Hf1 O8 Si2 Zr1 (space group I-4); DFT-PBEsol; hole effective mass (harmonic mean over directions) 1.444 m0; maximum zone-centre phonon frequency ω_max of the modelled cell 880.4 cm-1
cobalt aluminum silicide (Co2AlSi2) (space group P-3m1), Ru on the Al site, 1 out of 6; DFT-r2SCAN; average DOS within approximately ±0.4 eV of the Fermi level 0.350 states/eV per atom; degree of spin polarisation around EF -7.32 %; total spin moment per cell 3.18 Bohr magnetons; maximum local spin moment 1.464 Bohr magnetons
F1 Hf9 N5 Zr3 (space group P-1), pair in the close arrangement; PET-OMat-S (machine-learned potential); E_int of the pair (< 0 for attraction) -0.123 eV
Au2Ag7PdSn2 (space group Cm); MS-PBEl (remark: doubtful: it includes the strain energy of another functional's geometry); mixing energy relative to AuAg4Sn and AuPd4Sn in the Amm2 structure -19.08 meV atom⁻¹
copper germanium telluride (Cu2GeTe3) (space group P1); DFT-PBEsol; average DOS within approximately ±0.4 eV of the Fermi level 0.297 states/eV per atom
Cu3Sn (space group I4/mmm); HSE03; average DOS within approximately ±0.4 eV of the Fermi level 0.227 states/eV per atom
iron diboride (FeB2), (10-10) surface slab, thickness ≈ 10 Å, Mn substituted for the outermost Fe; SCAN+rVV10 (remark: doubtful); average DOS within approximately ±0.2 eV of the Fermi level 0.271 states/eV per atom; degree of spin polarisation around EF -20.81 %; maximum local spin moment 1.901 Bohr magnetons
PbBrI (space group Pnma), (010) surface, 11.2 Å film; rMS-RPBEl (remark: doubtful: it includes the strain energy of another functional's geometry); surface energy 0.01 J/m²
Zr2Sn3S5Se5 (space group P3m1), I substituting for Se (site 5 of 5), 1 in 15; DFT (LDA) (remark: doubtful); total spin moment per cell 0.001 Bohr magnetons; maximum local spin moment 0.000 Bohr magnetons
tantalum germanide (TaGe) (space group P213), (001) face, film 5.1 angstroms in thickness; DFT-r2SCAN; theoretical bandgap 0.00 eV
Ba1 H4 O4 P2 (space group Ccce), neutral O vacancy, pure-element reservoirs, 44-atom supercell; HSE06+D3(BJ) (remark: doubtful: it includes the strain energy of another functional's geometry); defect formation energy 4.43 eV
Ti2BN (space group Cmcm); HISS; theoretical bandgap 0.00 eV
As1 In4 P3 (space group P3m1), neutral In interstitial, 32-site supercell; r²SCAN+D3(BJ); theoretical largest energy gap near the Fermi level 0.277 eV; theoretical energy separation between the highest filled and lowest empty states 0.000 eV
inverse spinel Mg2TiO4 (space group Imma), P substituting for O (next to 3 Mg and 1 Ti), 1 in 16; MACE-MPA-0 (machine-learned potential); substitutional energy 7.33 eV
AlB2-type yttrium disilicide, Sb on the Y site, 1 out of 8; DFT-HSE06 (remark: doubtful); substitutional energy 4.53 eV
calcium iridate (CaIrO3) (space group P6322), Sb on the Ir site, 1 out of 6; DFT-HSE06 (remark: doubtful: it includes the strain energy of another functional's geometry); substitutional energy -1.99 eV
intermetallic La2Pt3AgSn4 (space group P-4m2), neutral La vacancy, 30-site supercell; DFT-r2SCAN; average DOS within approximately ±0.4 eV of the Fermi level 0.458 states/eV per atom
intermetallic Lu3Pd4 (space group R-3), neutral Pd vacancy (site 2 of 3), 28-site supercell; DFT-HSE06; average DOS within approximately ±0.4 eV of the Fermi level 0.389 states/eV per atom
intermetallic Pd6Al5 (space group C2/m); DFT-r2SCAN; length of lattice vector a 7.268 Å; lattice parameter b 12.91 Å; cell length c 4.311 Å
intermetallic NbRhCoGa (space group F-43m); BEEF-vdW; magnetization M 0.50 μB per atom
Rb2NiH4 (space group I4/mmm), (100) surface, 14.6 Å film; DFT-PBEsol; surface energy 0.23 J/m²
intermetallic CoNiCu (space group P4mm); PBEsol+DMFT; largest paramagnetic-state d-shell local moment at long times 1.151 Bohr magnetons; largest instantaneous d-electron local moment 1.683 Bohr magnetons; quasiparticle mass renormalization 2.802
C1 N4 Sc5 (space group I4/m), (001) face, film 9.0 angstroms in thickness; DFT-r2SCAN; work function Φ 4.18 eV
intermetallic Zr2NbPt9 (space group P4/mmm), neutral Nb on the Zr site, pure-element reservoirs, 24-atom supercell; DFT (LDA) (remark: doubtful: it includes the strain energy of another functional's geometry); defect formation energy 2.28 eV